Computed values

| compound | space group | case | theory | IP [eV] |
|---|---|---|---|---|
| tetragonal MoSrO$_4$(001) surface | - | 12.2 Å film | PBE0@PBE | 8.78 |
| Zn$_3$HgS$_4$(010) surface | Cm | 5.8 Å film | DFT (PBEsol) | 6.07 |